Computed values

| compound | symmetry | case | method | remark | isotropic ¹⁷⁷Hf hyperfine coupling a [MHz] | axial ¹⁷⁷Hf hyperfine coupling b (A∥ = a + 2b) [MHz] |
|---|---|---|---|---|---|---|
| HfSiO4 | I41/amd | N on O's site, charge 0, spin 1/2, about Cs symmetry, nucleus: Hf with 7 O at 2.10 to 2.29 Å and 1 N at 2.16 Å, 2.16 Å from the atom with the most spin | DD-PBE0 on HSE06 geometries | the isotropic part lacks core polarization | -23.5 | -1.19 |
| HfZrO4 | Pc | La on Hf's site, polar orthorhombic phase, Hf and Zr in alternate (001) planes, charge 0, spin 1/2, about C1 symmetry, nucleus: Hf with 7 O at 2.02 to 2.23 Å, 2.2 Å from the atom with the most spin | DD-PBE0 on HSE06 geometries | a lower, rearranged state exists; the defect's images may have set the spin's place; the isotropic part lacks core polarization | -21.9 | -0.73 |
| ferroelectric orthorhombic HfO2 | - | O self-interstitial (O(i)), charge +1, spin 1/2, about C1 symmetry, nucleus: Hf with 8 O at 2.04 to 2.30 Å, 2.19 Å from the atom with the most spin | PBEsol on HSE06 geometries | this charge is never the stable one; the electron may be partly the host's own; the isotropic part lacks core polarization | -7.85 | -0.32 |